## orthorhombic Ir3CaSi2 [Imma, orthorhombic]
r2SCAN results
intraband plasma frequency: 4.43 eV
rms Fermi velocity ⟨v_F²⟩^(1/2): 6.33 ×10⁵ m/s
ρ0 × λ: 17.5 ×10⁻¹⁶ Ω m²
lowest Drude plasma frequency: 2.38 eV
largest principal value of ωp: 6.82 eV
ρλ product along the best axis: 8.11 ×10⁻¹⁶ Ω m²